Within r2SCAN meta-GGA, rhombohedral Al$_7$As$_3$Sb$_4$ (R3m) is found to have an a-axis lattice constant of 4.219 Å and a unit cell dimension c of 72.39 Å.
Ag5In2Sn (Pmmm) was studied in r2SCAN meta-GGA, where its a-axis lattice constant equals 4.219 Å, its unit-cell parameter b equals 4.295 Å and its unit cell dimension c equals 8.684 Å.
A Se atom occupying a Cl lattice site (next to 1 Co) in tetragonal CoCs$_3$Cl$_5$ (I4/mcm) (site fraction 1/20) was studied in HSE06 hybrid DFT, where its a-axis lattice constant equals 9.406 Å, its unit cell dimension c equals 14.78 Å, its average distance from the impurity site to its closest neighbour equals 2.332 Å and its volume change per atom equals 0.860 %.
Within r2SCAN meta-GGA, rhombohedral WTa$_3$O$_6$ (R3) is found to have an a-axis lattice constant of 4.814 Å and a unit cell dimension c of 16.82 Å.